DFT results

GaN, Be$_\text{Ga}$–Fe$_\text{Ga}$ complex, charge -1, spin 5/2, about C1 symmetry, nucleus: Ga with 4 N at 1.93 to 1.96 Å, 3.22 Å from the atom with the most spin / r2SCAN on HSE06 geometries (remark: the isotropic part lacks core polarization; in a test radical the isotropic part was over 25% off the all-electron value) / ⁶⁹Ga isotropic hyperfine coupling: 8.39 MHz / b(⁶⁹Ga) (axial hf term, A∥ = a + 2b): 0.97 MHz